Calculated properties

transition-state theory on r²SCAN+rVV10 run on bare TiN(100), reaction C2H5O* → C2H4O + H* at a full inhibitor layer of ethanol (bound by EtOH → C2H5O* + ½ H2; 6.7 per nm²), 1.78 nm² cell (remark: this method missed its lab check on layers' densities and losses; a structure isn't fully relaxed; an approximate top, which may be no true saddle; the reference surface relaxed to a lower form; the saddle may be that of another motion; with estimated vibrations) finished: log10 of the forward pre-exponential factor (in s⁻¹) at 250 °C = 13.5, log10 of the forward reaction rate constant in s⁻¹, T = 250 °C = -13.9
transition-state theory on r²SCAN+rVV10 run on bare Cu(111), reaction C2H5S2* → C2H5S* + S* at a full inhibitor layer of 1,2-ethanedithiol (bound by ethanedithiol → C2H5S2* + ½ H2; 6.1 per nm²), 1.48 nm² cell (remark: this method missed its lab check on layers' densities and losses; a surface atom is also pulled from its site; with estimated vibrations) finished: log10 of the forward pre-exponential factor (in s⁻¹) at 250 °C = 13.3, log10 of the forward reaction rate constant in s⁻¹, T = 250 °C = 1.4